When wurtzite InSb (uniaxial strain ∥ [0001]: +1.2%) is calculated with r²SCAN, the mean ε_trans is -0.199 %. We ran SevenNet-0 (machine-learned potential) on IrGdCa2 (space group Cmcm, #63) and found that its bulk elastic modulus is 26 GPa. We ran MACE-MPA-0+D3(BJ) (machine-learned potential) on SrCa3SiGe (space group P1) and found that its average volume per atom is 28 A^3/atom. When FePb2C6As6 (space group P-31m) is calculated with rVV10, the average volume per atom is 22 A^3/atom. When MgZn3SeTe3 (space group P3m1) is calculated with r²SCAN, the formation energy is -0.7 eV per atom. We ran PBEsol on In3Te2 (space group R-3m, #166) and found that its average volume per atom is 30 A^3/atom. When ε-Bi2O3 (biaxially strained by -3.6% in the (001) plane, cell otherwise fixed) is calculated with r²SCAN, the me* is 0.51 m₀. When SnMg2GeO4 (space group Cm, #8) is calculated with LDA, the calculated bandgap is 1.7 eV.